We ran DFT-PBEsol on WCaBa2S6 (I4/m) (remark: doubtful: the gap is so narrow that the bands may be inverted) and found that its hole effective mass (harmonic mean over directions) is 0.373 m0.

When Sn5Mg3O8 (P4mm) is calculated with rev-vdW-DF2, the hole effective mass (harmonic mean over directions) is 1.516 m0.